Relaxed structures from a DFT study of the recoil ejection of InBr from the surface of initially bare amorphous InGaZnO4, then modified (O replaced by 2 Br: 3.4 per nm²)

They can include metastable forms, forms that only their symmetry keeps from distorting, and reference structures, such as a clean host or a free molecule. Many lattices were held, and may come from another functional. Learned potentials proposed many of the starting structures, and made any amorphous part.

A slab (8 Br, 12 Ga, 6 H, 12 In, 47 O and 12 Zn atoms), relaxed in r2SCAN with the first 49 atoms held:
97
Lattice="10.829 0 0 0.3179 10.7511 0 0 0 25.9" pbc="T T F"
H 6.159 1.301 2.038
H 9.985 6.903 2
O 6.706 1.677 2.732
H 1.831 8.44 2.737
O 10.09 6.826 2.95
O 8.868 9.608 3.05
H 6.772 5.285 3.134
O 2.513 8.651 3.381
H 3.297 10.146 3.561
Zn 3.717 7.121 3.902
Zn 6.086 3.032 4.03
O 6.423 4.947 3.963
O 2.601 5.678 4.016
In 7.698 0.346 4.124
Zn 0.766 6.134 4.088
Ga 9.493 8.29 4.071
O 3.888 10.652 4.162
O 5.386 7.717 4.442
O 4.489 2.702 5.114
O 0.259 7.92 5.051
O 1.716 3.176 5.243
Zn 1.709 9.127 5.236
Ga 4.83 9.322 5.173
O 7.258 2.042 5.269
In 2.622 1.39 5.402
H 9.552 5.044 5.396
O 10.501 5.272 5.447
O 6.345 10.305 5.376
O 8.415 7.617 5.45
In 3.377 4.463 5.578
In 6.727 6.307 5.645
O 9.246 10.389 5.787
O 0.994 0.127 5.881
O 3.435 8.629 6.243
In 5.629 1.426 6.6
O 8.09 4.944 6.619
O 4.987 5.459 6.582
Ga 10.218 0.599 6.681
O 9.913 2.411 6.734
Zn 8.079 2.971 6.749
In 10.23 7.105 6.838
In 7.68 9.351 6.783
In 0.573 3.853 6.89
O 3.678 0.929 7.12
O 2.184 5.177 7.183
Zn 4.381 7.154 7.381
O 6.287 7.765 7.385
O 6.467 2.804 7.964
Zn 2.419 8.977 7.968
O 0.592 8.456 7.877
O 6.653 0.12 7.961
O 1.507 2.232 8.106
Zn 5.572 4.549 8.306
O 8.803 8.303 8.349
O 10.18 5.545 8.375
O 9.991 0.293 8.513
Ga 8.411 4.87 8.464
Ga 2.949 1.242 8.876
O 3.384 7.385 8.959
Ga 10.277 9.285 9.108
O 6.998 5.753 9.201
Ga 7.148 7.611 9.182
In 2.44 5.514 9.318
In 10.731 2.082 9.444
O 8.892 3.325 9.354
O 2.945 10.166 9.359
In 6.691 1.313 9.582
O 4.222 4.521 9.707
O 4.515 1.617 9.863
Zn 4.133 8.758 10.14
O 6.014 8.831 10.106
O 0.997 4.019 10.253
Ga 10.585 5.37 10.275
O 0.995 6.665 10.503
O 1.678 1.466 10.71
Ga 4.766 3.177 10.838
O 10.873 9.478 10.823
O 6.621 3.013 10.861
O 8.201 7.834 10.946
O 7.8 0.131 10.97
Zn 1.751 10.383 11.021
Ga 8.383 3.388 11.322
O 9.913 2.247 11.417
O 9.124 5.143 11.388
Ga 7.204 9.359 11.444
Zn 0.634 7.951 11.843
In 1.093 2.799 12.183
Ga 8.293 6.562 12.251
Zn 9.063 0.713 12.357
Br 3.045 8.638 12.399
Br 3.813 3.1 12.962
Br 6.332 5.884 13.18
Br 6.565 9.65 13.63
Br 0.261 0.336 13.665
Br 7.936 2.559 13.676
Br 9.94 7.564 13.705
Br 0.642 4.369 14.044
